Simulation summary

fluorine [C2/m], at a pressure of 1.5 GPa
functional: optB86b-vdW
calculated bandgap energy: 1.98 eV

CaPd2Zn2 [Fmmm]
functional: MACE-MPA-0 (machine-learned potential)
atomic volume: 19.3 Å³ per atom

Ta2V3Mn [R-3m]
functional: DFT-PBEsol
DOS within ~0.2 eV of E_F: 0.464 states/eV per atom

Nb3Mo3Ge2Si [P-62m]
functional: DFT-PBEsol
C33: 324.0 GPa
C44: 132.4 GPa
ν (Hill average): 0.287
v_L (polycrystal): 6.510 km/s
polycrystalline shear wave velocity: 3.556 km/s
Debye temperature from elastic constants: 473.8 K

FeV2 [P-3m1], at a pressure of 7.5 GPa
functional: DFT-r2SCAN
lowest optical phonon frequency at Γ (imaginary shown as negative): 259.4 cm^-1

ordered ZnS0.75Se0.25 [Cm]
functional: vdW-DF-cx
calculated minimum vertical band gap: 1.778 eV

Ba2CaSe4Sr [Cmmm]
functional: DFT (LDA)
average high-frequency dielectric constant: 5.745
long-wavelength refractive index n_∞ averaged over polarisation directions: 2.397

titanium monoxide [P-62m]
functional: DFT-r2SCAN
lowest optical phonon frequency at Γ (imaginary shown as negative): 254.5 cm^-1

MoTa2W2 [I4mm], +2% [100] uniaxial strain
functional: DFT-PBEsol
lowest optical phonon frequency at Γ (imaginary shown as negative): 95.23 cm^-1

AlInO6W [P312]
functional: PET-OMat-S (machine-learned potential)
atomic volume: 11.0 Å³ per atom

Al2BGaN4 [I-4], at a pressure of 8 GPa
functional: PET-OMat-S (machine-learned potential)
atomic volume: 9.3 Å³ per atom

γ-cesium lead iodide [Pnma], -2.4% [100] uniaxial strain
functional: CHGNet 0.3.0+D3(BJ) (machine-learned potential)
remark: without LO-TO splitting
maximum zone-center phonon frequency (no LO-TO splitting): 92 cm^-1

AsGaNi6 [P4/mmm]
functional: DFT-r2SCAN
remark: doubtful
basal-plane ρ_e-ph at 300 K: 44.81 μΩ cm
ρ_ph(300 K) along c: 48.42 μΩ cm
λ_e-ph: 0.153
mean free path l_e of conduction electrons at 300 K: 5.829 nm

Rh5Ti [Cmmm], at a pressure of 5 GPa
functional: PET-MAD-S 1.6 (machine-learned potential)
lowest optical phonon frequency at Γ (imaginary shown as negative): 138.3 cm^-1

HMgSbSr [P3m1]
functional: MACE-MPA-0 (machine-learned potential)
remark: without LO-TO splitting
maximum zone-center phonon frequency (no LO-TO splitting): 890 cm^-1

Sn4S5 [I4/m], +2.4% biaxial strain in the (110) plane
functional: PET-OMAD-S (machine-learned potential)
atomic volume: 24.3 Å³ per atom

Pb3SnTe4 [Pm-3m]
functional: DFT-PBEsol
polycrystalline shear modulus in the Voigt-Reuss-Hill approximation: 28.00 GPa
aggregate Young's modulus Y (VRH): 69.79 GPa
maximum zone-centre vibrational frequency of the computational cell: 85.96 cm^-1
mixing energy relative to PbTe and SnTe in the Fm-3m structure: 5.096 meV/atom
ν (Hill average): 0.246
v_L (polycrystal): 3.243 km/s

MgHg2BeTe4 [P-4m2]
functional: WC
atomic volume: 30.8 Å³ per atom

Ag2BaS4Si [I222]
functional: DFT-r2SCAN
atomic volume: 23.2 Å³ per atom

ordered Zr3Sn0.5Si0.5 [Pm-3]
functional: SevenNet-l3i5 (machine-learned potential)
polycrystalline shear wave velocity: 2.496 km/s
Debye temperature from elastic constants: 303.2 K

AlBaGa2Zn [I-4m2], -1% [001] uniaxial strain
functional: DFT (LDA)
atomic volume: 20.8 Å³ per atom

zinc sulfide [P3m1], +2% biaxial strain in (10-10), no Poisson relaxation
functional: Stillinger-Weber (force field)
strain-induced change in total energy: 7.569 meV/atom
mean in-plane stress σ_∥ (positive = tensile): 2.947 GPa

Hg2MgTe4Zn [R3m]
functional: DFT-r2SCAN
m_h* (harmonic average over directions): 0.106 m_0

Na3Tl2Br5 [C2/m]
functional: DFT-PBEsol
remark: doubtful
electron effective mass: 0.80 m_0